Computed values

formula & symmetry & case & method & electron affinity [eV] \\
\hline
monoclinic MgY2F8(001) surface & C2/m & 12.9 Å thin film & SCAN & 0.99 \\
orthorhombic ZrTaN3(001) surface & Pnma & 12.0 Å thin film & r²SCAN & 4.60 \\